formula & space group & case & theory & work function [eV] & lab value \\
\hline
BaPd$_2$Sb$_2$ (001) & P4/nmm, #129 & outermost layer half a plane of Ba, subsurface Sb & DFT (r2SCAN) & 1.94 & - \\
Gd$_3$Zn$_{11}$ (001) & Immm, #71 & outermost layer Gd, subsurface 2 Zn & DFT (r2SCAN) & 3.31 & - \\
Ti$_5$Si$_2$P$_2$ (100) & Cmce, #64 & outermost layer P, subsurface 2 Ti & DFT (r2SCAN) & 4.63 & - \\
Ti7SiN8 & Fm-3m & (111) surface, ending in N over N (out of 3 N) and Ti3Si & DFT (r2SCAN) & 4.83 & - \\
Zr2As2TeSe & Imm2 & (001) surface, ending in Te over Zr & DFT (r2SCAN) & 5.77 & - \\
BaPt$_5$ (10$\bar{1}$1) & P6/mmm, #191 & outermost layer half a plane of Pt, subsurface Pt and BaPt$_2$ & DFT (r2SCAN) & 4.34 & - \\
TiNiGa (11$\bar{2}$0) & P$\bar{6}$2m, #189 & outermost layer Ti, subsurface 3 Ni & DFT (r2SCAN) & 4.00 & - \\
Nb2RuPdSn2 & I-42d & (001) surface, ending in RuPd over Nb2Sn2 & DFT (r2SCAN) & 3.86 & - \\
Cu$_4$P$_3$Se$_4$ (100) & P$\bar{1}$, #2 & outermost layer Cu, subsurface P & DFT (r2SCAN) & 5.40 & - \\
Hf2Cr2C3 & C2/m & (31-1) surface, ending in Cr over Hf2C3 & DFT (r2SCAN) & 3.87 & - \\
GdAgGe (10$\bar{1}$0) & P$\bar{6}$2m, #189 & outermost layer Ag, subsurface Ge & DFT (r2SCAN) & 4.12 & - \\
BaHf$_4$S$_8$ (01$\bar{1}$2) & R$\bar{3}$m, #166 & outermost layer 2 S, subsurface BaHf$_2$ & r²SCAN+rVV10 & 3.45 & - \\
Ba3Ti2S7 & I4/mmm & (001) surface, ending in S over Ba & DFT (r2SCAN) & 3.98 & - \\
HfCoGe & Pnma & (001) surface, ending in Co over Ge & DFT (r2SCAN) & 4.55 & - \\
hcp Hf & P63/mmc & (10-10) surface, ending in Hf over Hf & DFT (r2SCAN) & 3.88 & Hf (P63/mmc): work function = 3.65 eV (value at 0 K, vacuum thermionic emission) \\
PbP$_7$ (100) & P2$_1$/c, #14 & outermost layer P, subsurface P and Pb & DFT (r2SCAN) & 4.68 & - \\
Ni$_3$Tl$_2$S$_2$ (10$\bar{1}$1) & R$\bar{3}$m, #166 & outermost layer half a plane of NiTl, subsurface S & DFT (r2SCAN) & 4.56 & - \\
LaRh$_2$Si$_2$N (001) & I4/mmm, #139 & outermost layer LaN, subsurface Si & DFT (r2SCAN) & 2.14 & - \\
Sc$_8$Te$_3$ (20$\bar{1}$) & C2/m, #12 & outermost layer Te, subsurface Sc (out of ScTe) and Te & DFT (r2SCAN) & 3.73 & - \\
anti-Th3P4-type Pr$_4$Bi$_3$ (211) & - & outermost layer half a plane of Pr, subsurface Pr and Bi & r²SCAN+rVV10 & 2.64 & - \\
LaAu2In2 & I4/mmm & (101) surface, ending in La over In & DFT (r2SCAN) & 2.87 & - \\
Mn$_3$InC (111) & Pm$\bar{3}$m, #221 & outermost layer Mn$_3$In, subsurface C & DFT (r2SCAN) & 4.33 & - \\
Sc3IrAg2 & Cmmm & (001) surface, ending in 3 Ag over 3 Sc & DFT (r2SCAN) & 4.05 & - \\
Li$_{13}$Sn$_5$ (10$\bar{1}$1) & P$\bar{3}$m1, #164 & outermost layer Sn, subsurface Li, Li, Li, Li, Sn, Li, Li and Sn & DFT (r2SCAN) & 3.28 & - \\